Calculated properties

With r2SCAN, we obtain for tetragonal MgGa2GeN4 (I-42m, No. 121) a hole eff. mass (ab plane) of 1.1 m_0 and a c-axis hole effective mass of 1.0 m_0.
With r2SCAN+U, we obtain for trigonal RbNiAsF6 (P3, No. 143) a main component V_zz of the EFG tensor at Rb of -5.04 ×10²¹ V/m², an EFG asymmetry parameter η at the Rb site of 0.00, a size of the Rb NMR quadrupolar coupling C_Q of 16.3 MHz, a position of the highest-frequency peak in the rubidium NQR spectrum of 8.14 MHz, a main component V_zz of the EFG tensor at Ni of 0.96 ×10²¹ V/m² and an EFG asymmetry parameter η at the Ni site of 0.01.